DFT results

- Zr2N2Te (space group P63/mmc), at 10 GPa: r2SCAN V/N 15.7 Å³/atom
- ordered WTiSi1.5Ge0.5 (space group Pm): PBEsol (remark: without LO-TO splitting) highest-frequency Γ mode without LO–TO splitting 419 cm-1
- ordered BaTeSe0.5S0.5 (space group P1), -2.4% biaxial strain in the (001) plane: HSE06 longest Ba–X distance (X = first-shell neighbor) 3.678 Å, lattice strain Δd/d_0 of the (001) planes 2.530 %
- ordered BaHf0.5Zr0.5P2 (space group P2/m): BLYP calculated bandgap energy 0.00 eV
- Y3PdAg2 (space group P4/mmm): PBEsol C33 116.1 GPa, C44 34.98 GPa, orientationally averaged unscreened plasma frequency 5.066 eV, bare in-plane plasma frequency ω_p,ab 5.189 eV, ω_p ∥ c 4.809 eV, ⟨ρλ⟩ (orientational average) 11.15 10⁻¹⁶ Ω m²
- Sc2TeS (space group R3m): BEEF-vdW mean density of states in a window of roughly ±0.2 eV centred on E_F 0.261 states/eV per atom, average Fermi velocity 2.673 10⁵ m/s
- ordered W0.5Mo0.5Si2C3 (space group P3m1): MACE-MPA-0 (machine-learned potential) (remark: without LO-TO splitting) highest-frequency Γ mode without LO–TO splitting 736 cm-1
- Ge5Sn3C6 (space group Cm): r2SCAN+rVV10 mean density of states in a window of roughly ±0.4 eV centred on E_F 0.209 states/eV per atom
- TaWAl (space group Fmm2): r2SCAN bulk resistivity at room temperature 27.8 micro-ohm cm
- BP (space group P-6m2): WC formation energy 0.74 eV/atom [observed: BP (cubic, F-43m): formation enthalpy -115.5 kJ/mol, or -0.5985 eV/atom (298 K)]
- LaAuAl5 (space group P4/mmm): vdW-DF mean density of states in a window of roughly ±0.2 eV centred on E_F 0.347 states/eV per atom
- TaTe2H (space group R3m): LDA V/N 19.4 Å³/atom